Calculated properties

| Compound | Space group | Case | Theory | Remark | Result |
|---|---|---|---|---|---|
| GaAlP2 | P3m1 | - | PBEsol | - | lowest zone-center optical phonon frequency (negative if imaginary) 85.65 1/cm; relative permittivity ε$_{r}$ (electronic contribution, averaged over directions) 9.460; orientationally averaged refractive index in the long-wavelength limit 3.076 |
| ScSbI$_{6}$ | #146 | - | PET-MAD-S 1.6+D3(BJ) (machine-learned potential) | - | lowest zone-center optical phonon frequency (negative if imaginary) 41.20 1/cm |
| W$_{2}$SeTe$_{3}$ | #187 | ordered P3m1 structure with 0% unlike-atom pairs | rev-vdW-DF2 | - | m$_{h}$* (harmonic average over directions) 0.602 m0; energy relative to the P3m1 ordering with 7% unlike pairs 1.819 meV per atom |
| SrTi3O6 | P4/mmm | - | MACE-MPA-0 (machine-learned potential) | - | average volume per atom 12 Å3/atom |
| tin germanide (SnGe$_{7}$) | #156 | - | PBE | - | formation energy per atom 0.0 eV atom⁻¹ |
| Ni3C | Pnma | +3.6% uniaxial strain along [001] | PET-MAD-S 1.6 (machine-learned potential) | - | average volume per atom 9 Å3/atom |
| Ru-In compound RuIn$_{3}$ | #136 | [110] axis strained uniaxially by -3% | HSE06@PBE | - | calculated minimum direct band gap 0.881 eV |
| SnGe3 | P63mc | - | GFN1-xTB (tight binding) | - | average volume per atom 26 Å3/atom |
| HfZr$_{2}$CN$_{2}$ | #156 | pressure: 6 GPa | TPSS | - | density of states at the Fermi level 0.304 states/eV per atom |
| Hf2ZrSiO8 | Cm | - | PBE | doubtful | electron effective mass m* 0.96 m0 |
| Heusler MnRh$_{2}$Ge | - | - | PBE | - | formation energy per atom -0.4 eV atom⁻¹ |
| PtCoNi6 | P4/mmm | - | MACE-MPA-0 (machine-learned potential) | - | average volume per atom 12 Å3/atom |
| Fe$_{2}$AsI | - | two-dimensional (2D) nanosheet | PW91 | doubtful | E$_{vac}$ − E$_{F}$ 5.1 eV |
| BaSrFeBiO$_{6}$ | #216 | +3.6% (001) biaxial strain | RPBE | not the ground state; doubtful | electronic density of states near the Fermi level (within about 0.2 eV) 0.066 states/eV per atom; near-E$_{F}$ spin polarization 0.17 % |
| 4H-barium manganite | - | +1.5% (11-20) biaxial strain | PBEsol | not the ground state | net magnetization 0.6 Bohr magnetons per atom |
| PbZrO$_{2}$Se | #123 | pressure: 7.5 GPa | PBEsol | - | average volume per atom 17 Å3/atom |